Computed values

We ran r2SCAN on CaAgSe₂ (space group C2/m) and found that its mass density is 5.33 g/cm^3, its formation energy with respect to competing phases is 102 meV/atom and its cohesive energy of the solid is 3.62 eV per atom.
We ran r2SCAN on GdSbO₃ (space group P2₁/m) and found that its V/N is 16 Å³/atom.
We ran r2SCAN+U on RbCuCoO₂ (space group P2₁) and found that its calculated E_gap is 1.7 eV.
We ran r2SCAN on AuGeNbO₅ (space group Pca2₁) and found that its net spin moment is 0.0 Bohr magnetons per atom.
We ran r2SCAN+U on NiFeHfO₅ (space group Pc) and found that its net spin moment is 0.0 Bohr magnetons per atom.
We ran r2SCAN on NaIn₄Ru₃O₁₄ (space group C2) and found that its shear modulus μ is 78 GPa and its tensile modulus is 200 GPa.
We ran r2SCAN+rVV10 on B2 RuGa (space group Pm-3m) and found that its net spin moment is 0.0 Bohr magnetons per atom.
We ran r2SCAN+rVV10 on CsInZr₆F₂₆ (space group P3m1) and found that its E_form is -3.9 eV per atom.
When CaFe4Al6Si2 (space group Immm) is calculated with r2SCAN, the E_form is -0.3 eV per atom.
We ran r2SCAN+U on Fe2TiO5 (space group C2/m) and found that its net spin moment is 0.0 Bohr magnetons per atom.
We ran r2SCAN on V5Mn2Zn3 (space group Pmmm) and found that its net spin moment is 0.0 Bohr magnetons per atom.
When BaCo2O3 (space group I41/amd) is calculated with HSE06, the calculated E_gap is 2.9 eV.
We ran PBEsol+DMFT at 600 K with a fixed double counting on La6Co5GeC5 (space group Pmmm) and found that its magnetic-ion character at the poorer band edge in DMFT, set to 0 if gapless or if a wide band determines the gap is 0.00 %.
When La3Ti4N8 (space group I4/mmm) is calculated with r2SCAN, the V/N is 14 Å³/atom.
When WIr₂Be₉ (space group Pmmn) is calculated with r2SCAN, the E_form is -0.3 eV per atom.
We ran r2SCAN on LaAg₅In₂ (space group Pm) and found that its E_form is -0.2 eV per atom.
We ran r2SCAN+U on NiIn₂O₅ (space group C2/m) and found that its net spin moment is 0.0 Bohr magnetons per atom.
When ScMoO2 (space group P2/c) is calculated with r2SCAN, the E_form is -2.4 eV per atom.
When Al(NO₃)₂F (space group R3̄) is calculated with r2SCAN+rVV10, the net spin moment is 0.0 Bohr magnetons per atom.
We ran r2SCAN+rVV10 on RhZn₃Sb₃ (space group P6₃/mmc) and found that its E_form is -0.1 eV per atom.
We ran the RPA on formation and cohesion (on r2SCAN's orbitals) on Ag₃RuS₈ (space group P2/m) and found that its formation energy E_f at the RPA level is -0.12 eV per atom and its atomisation energy per atom within the random phase approximation (RPA) is 3.18 eV per atom.
We ran r2SCAN on Fe₄CoNiPd₂Al₈ (space group I4/mmm) and found that its mass density is 6.33 g/cm^3, its formation energy with respect to competing phases is 32 meV/atom, its cohesive energy of the solid is 4.54 eV per atom and its density of states at the Fermi level is 0.27 per eV per atom.
We ran r2SCAN+rVV10 on NiZrSe₅ (space group P2₁/m) and found that its V/N is 22 Å³/atom.
When Ti4Fe2AlC5 (space group P63/mmc) is calculated with r2SCAN, the calculated E_gap is 0.0 eV.
When NiIrO₃ (space group P1̄) is calculated with r2SCAN+U, the mass density is 9.53 g/cm^3.
We ran r2SCAN+rVV10 on GaSiAsO5 (space group Cmcm) and found that its V/N is 17 Å³/atom.
We ran HSE06 on SrHgSb2O7 (space group P4122) and found that its net spin moment is 0.0 Bohr magnetons per atom.
When NaTiVN₃ (space group Pc) is calculated with r2SCAN, the mass density is 4.34 g/cm^3, the formation energy with respect to competing phases is 44 meV/atom and the cohesive energy of the solid is 5.37 eV per atom.
When Co₂FeSbO₆ (space group Pna2₁) is calculated with r2SCAN+U, the shear modulus μ is 57 GPa and the tensile modulus is 153 GPa.
When TiIr₂O₇ (space group Cmmm) is calculated with r2SCAN+rVV10, the E_form is -1.4 eV per atom.
When Ta₃Ni₄ (space group I4/mmm) is calculated with r2SCAN, the net spin moment is 0.0 Bohr magnetons per atom.
We ran r2SCAN+rVV10 on MoSbS₄ (space group P1̄) (nonmagnetic calculation) and found that its mass density is 4.27 g/cm^3 and its cohesive energy of the solid is 4.10 eV per atom.